First-principles data

Q: What does PBEsol give for cubic Co4Hf3Ga [Im-3m]?
A: The ΔH_mix relative to CoGa (Pm-3m) and CoHf (Pm-3m) is -7.979 meV/atom, the Poisson's ratio from the Hill-averaged bulk and shear moduli is 0.345, the longitudinal sound speed in the polycrystalline material is 4.523 km s⁻¹, the transverse sound velocity vt of the polycrystalline aggregate is 2.198 km s⁻¹ and the Debye temperature from elastic constants is 303.7 K.